GaAs, Cu atom occupying a Ga lattice site neighboring a N atom occupying an As lattice site, charge -2
functional: DFT-r2SCAN
remark: such values missed their lab check; one k-point can split like atoms by about 0.3 eV
average change in arsenic 3d binding energy from its perfect-crystal value for 3 atoms 3.1 Å from the defect center (initial-state approximation): -0.89 eV
average change in arsenic 3d binding energy from its perfect-crystal value for 5 atoms 4.0 Å from the defect center (initial-state approximation): -0.42 eV
average change in arsenic 3d binding energy from its perfect-crystal value for 3 atoms 4.7 Å from the defect center (initial-state approximation): -0.41 eV